Computed values

We ran r²SCAN with HSE06's shift on amorphous SnGaGeOx (Sn:Ga:Ge = 55:36:9) (remark: a learned potential made the glass) and found that its index of refraction at 633 nm is 2.007. We ran r²SCAN with HSE06's shift on amorphous Zn59In41 oxide (remark: a learned potential made the glass) and found that its index of refraction at 633 nm is 2.157. We ran r²SCAN with HSE06's shift on amorphous SnZnMgOx (Sn:Zn:Mg = 60:29:11) (remark: a learned potential made the glass) and found that its index of refraction at 633 nm is 2.020. We ran r²SCAN with HSE06's shift on amorphous zinc aluminum oxide (Al/(Zn+Al) = 0.22) (remark: a learned potential made the glass) and found that its index of refraction at 633 nm is 1.917. When amorphous Zn58Si20Sn12In10 oxide is calculated with r²SCAN with HSE06's shift (remark: a learned potential made the glass), the index of refraction at 633 nm is 1.887. We ran r²SCAN with HSE06's shift on amorphous ZnInSiMgOx (Zn:In:Si:Mg = 46:26:15:13) (remark: a learned potential made the glass) and found that its index of refraction at 633 nm is 1.919. We ran r²SCAN with HSE06's shift on amorphous B0.542N0.458:H (17 at.% H, mass density 2.415 g cm⁻³) (remark: a learned potential made the glass; this method failed a lab check: refractive index) and found that its index of refraction at 633 nm is 2.230. When amorphous SiN (atomic ratio Si:N = 45:55, mass density 2.805 g cm⁻³) is calculated with r²SCAN with HSE06's shift (remark: a learned potential made the glass; this method failed a lab check: refractive index), the index of refraction at 633 nm is 2.155. We ran r²SCAN with HSE06's shift on amorphous ZnMgGaOx (Zn:Mg:Ga = 65:22:13) (remark: a learned potential made the glass) and found that its index of refraction at 633 nm is 1.945. When amorphous Si–O (94 at.% Si and 6 at.% O, mass density 2.232 g cm⁻³) is calculated with r²SCAN with HSE06's shift (remark: a learned potential made the glass; this method failed a lab check: refractive index), the index of refraction at 633 nm is 4.166. When amorphous Zn68Sn25Al7 oxide is calculated with r²SCAN with HSE06's shift (remark: a learned potential made the glass), the index of refraction at 633 nm is 2.033. We ran r²SCAN with HSE06's shift on amorphous SiN (atomic ratio Si:N = 53:47, mass density 2.685 g cm⁻³) (remark: a learned potential made the glass; this method failed a lab check: refractive index) and found that its index of refraction at 633 nm is 2.603.